Calculated properties

Crystal  Space group  Theory  Result
Sr4Al6O12Se  I-43m  r2SCAN  Al–O nearest-neighbor distance 1.75 Å; Sr–O nearest-neighbor distance 2.48 Å; Sr–Se nearest-neighbor distance 3.10 Å
monoclinic Hf3Cu4Zn2  C2/m  r2SCAN  Cu–Zn nearest-neighbor distance 2.47 Å; Hf–Cu nearest-neighbor distance 2.80 Å
rhombohedral K2TlRh3F12  R-3m  r2SCAN  Rh–F nearest-neighbor distance 1.96 Å; K–F nearest-neighbor distance 2.58 Å; Tl–F nearest-neighbor distance 2.75 Å
Zr2Ti2In3  Cmmm  r2SCAN  smallest titanium–titanium separation d_min 2.74 Å; Zr–Ti nearest-neighbor distance 2.91 Å; Ti–In nearest-neighbor distance 3.01 Å; smallest indium–indium separation d_min 3.03 Å